Calculated properties

[DFT (PBEsol)] TaNb₂Cu₆In₃ (space group Cmmm, #65): Debye temperature from elastic constants = 325.0 K
[MACE-MPA-0+D3(BJ) (machine-learned potential)] Au₂AlAsS₄ (space group P1, #1): Debye temperature from elastic constants = 154.2 K
[HSE06 hybrid DFT] ZrGaTl₂ (space group I4/mmm, #139): Debye temperature from elastic constants = 246.2 K
[DFT (PBEsol)] HgSnAsSb (space group I2₁2₁2₁, #24): Debye temperature from elastic constants = 173.9 K